DFT results

CdCuMgO6Zn3 (space group P3, trigonal) was studied in r2SCAN meta-GGA, where its average DOS within approximately ±0.4 eV of the Fermi level equals 0.256 states/eV per atom, its spin polarisation in the vicinity of the Fermi level equals -97.09 %, its largest atomic spin magnetic moment equals 0.646 μ_B and its mixing enthalpy with respect to P31m MgCd2Zn3O6 and P31m MgCu2Zn3O6 equals 14.77 meV atom⁻¹. lanthanum rhodium gallium silicide (La3Rh18GaSi11) (space group C2, monoclinic) was studied in HISS, where its average DOS within approximately ±0.4 eV of the Fermi level equals 0.265 states/eV per atom. the Ta-Al compound TaAl2 (space group Pnma, orthorhombic) was studied in SG4, where its average DOS within approximately ±0.4 eV of the Fermi level equals 0.403 states/eV per atom. Within v2-sregTM, Sc incorporated on the Ti sublattice in Ti-Co-Pt compound TiCo2Pt (space group P4_2/mmc, tetragonal) (1 out of 8) is found to have an average DOS within approximately ±0.4 eV of the Fermi level of 0.749 states/eV per atom, a spin polarisation in the vicinity of the Fermi level of -57.72 %, a net μ_spin per cell of 14.85 μ_B and a largest atomic spin magnetic moment of 1.218 μ_B. SnGe3 (space group C2) was studied in r2SCAN meta-GGA, where its average DOS within approximately ±0.4 eV of the Fermi level equals 0.038 states/eV per atom. Within HSEsol, a neutral Fe vacancy defect (site 1 of 3) in iron boride (Fe7B3) (space group P6_3mc, hexagonal) (40-atom supercell) is found to have an average DOS within approximately ±0.4 eV of the Fermi level of 0.281 states/eV per atom, a spin polarisation in the vicinity of the Fermi level of -33.88 %, a net μ_spin per cell of 67.69 μ_B and a largest atomic spin magnetic moment of 2.877 μ_B. Within TM, the Sc-Au-Ga compound ScAuGa (space group Pnma, orthorhombic) is found to have an average DOS within approximately ±0.4 eV of the Fermi level of 0.529 states/eV per atom. Sn incorporated on the P sublattice in Cu3P (cuprous phosphide) (space group P6_3cm, hexagonal) (1 out of 6) was studied in DFT (PBEsol), where its average DOS within approximately ±0.4 eV of the Fermi level equals 0.188 states/eV per atom. Ag incorporated on the Au sublattice in strontium platinum gold germanide (Sr2Pt3AuGe4) (space group P-4m2, tetragonal) (1 out of 4) was studied in HISS, where its average DOS within approximately ±0.4 eV of the Fermi level equals 0.325 states/eV per atom. Within TM, Bi incorporated on the Te sublattice in S3Sn2Te (space group P3m1, trigonal) (1 out of 4) is found to have an average DOS within approximately ±0.4 eV of the Fermi level of 0.249 states/eV per atom. TiW7O16 (space group P1) was studied in r2SCAN meta-GGA, where its average DOS within approximately ±0.4 eV of the Fermi level equals 0.274 states/eV per atom. A neutral Pd vacancy defect (site 1 of 3) in calcium palladium gold silicide (Ca2Pd3AuSi4) (space group P-4m2, tetragonal) (40-atom supercell) was studied in HISS, where its average DOS within approximately ±0.4 eV of the Fermi level equals 0.360 states/eV per atom. Al incorporated on the Cr sublattice in Cr-Ir compound CrIr3 (space group Pm-3m, cubic) (1 out of 8) was studied in HSEsol, where its average DOS within approximately ±0.4 eV of the Fermi level equals 0.513 states/eV per atom, its spin polarisation in the vicinity of the Fermi level equals 34.18 %, its net μ_spin per cell equals 9.345 μ_B and its largest atomic spin magnetic moment equals 2.887 μ_B. A neutral Mg vacancy defect (site 1 of 2) in magnesium zirconium niobium nitride (Mg4ZrNb3N8) (space group R-3m, rhombohedral) (32-atom supercell) was studied in HSE06 hybrid DFT (remark: doubtful: the average over energy may be far from the value at the Fermi level itself, and can even change the other way), where its average DOS within approximately ±0.4 eV of the Fermi level equals 0.201 states/eV per atom. A neutral native Zn interstitial in La-Pt-Zn compound LaPt2Zn2 (space group P4/mmm, tetragonal) (30-atom supercell) was studied in DFT (PBEsol), where its average DOS within approximately ±0.4 eV of the Fermi level equals 0.476 states/eV per atom. Within DFT (PBEsol), Ga substituting for Nb in D022 NbPd3 (space group I4/mmm) (1 in 9) is found to have an average DOS within approximately ±0.4 eV of the Fermi level of 0.492 states/eV per atom. Within DFT (PBEsol), Pt incorporated on the Pd sublattice (next to 7 Au and 3 Pd) in Ba-Pd-Au compound BaPd5Au7 (space group Imm2, orthorhombic) (x_Pt = 10%) is found to have an average DOS within approximately ±0.4 eV of the Fermi level of 0.501 states/eV per atom. A neutral native S interstitial in barium sulfide (Ba2S) (space group P4/nmm, tetragonal) (24-atom supercell) was studied in rev-vdW-DF2, where its average DOS within approximately ±0.4 eV of the Fermi level equals 0.798 states/eV per atom. the Nb-W-Mo compound NbW2Mo5 (space group I4/mmm, tetragonal) was studied in r2SCAN meta-GGA, where its average DOS within approximately ±0.4 eV of the Fermi level equals 0.468 states/eV per atom. Within r2SCAN meta-GGA, a neutral Mo-on-Ga antisite defect in Mo-Ni-Ga compound MoNi9Ga2 (space group P4/mmm, tetragonal) (48-atom supercell) is found to have an average DOS within approximately ±0.4 eV of the Fermi level of 0.711 states/eV per atom. Pd incorporated on the Bi sublattice in Bi2O2Te (bismuth oxytelluride) (space group I4/mmm, tetragonal) (1 out of 10) was studied in DFT (PBEsol), where its average DOS within approximately ±0.4 eV of the Fermi level equals 0.248 states/eV per atom. Mo substituting for V (site 2 of 2) in NbV4B6 (space group Cmmm) (1 in 16) was studied in r2SCAN meta-GGA, where its average DOS within approximately ±0.4 eV of the Fermi level equals 0.353 states/eV per atom. Within r2SCAN meta-GGA, the Au-Cu-Ag compound Au9Cu8Ag (space group Cm, monoclinic) (pair in the far arrangement) is found to have an average DOS within approximately ±0.4 eV of the Fermi level of 0.294 states/eV per atom. Within r2SCAN+SOC, Na incorporated on the Hf sublattice in rock-salt hafnium monocarbide (space group Fm-3m, cubic) (1 out of 16) is found to have an average DOS within approximately ±0.4 eV of the Fermi level of 0.238 states/eV per atom.